Task: estimate the rev-vdW-DF2 result for the band of the rock of CH2 bonded to C and O (mixed with the O-C stretch of CH2 bonded to C and O; the 2nd highest in wavenumber of 3 such; one mode per cell) at the reacting site after the step O-HfCl3* + glycol → O-HfCl2(OCH2CH2OH)* + HCl (earlier: HfCl4 binds at O-H and loses Cl as HCl) on hydroxylated α-cristobalite SiO₂(101) (single silanols, 4.9 OH/nm²) (A_cell = 1.6 nm²) (remark: not checked against measurements; the product may have lower forms).
Answer: I_IR per cell (E ⊥ surface) 0.0 km/mol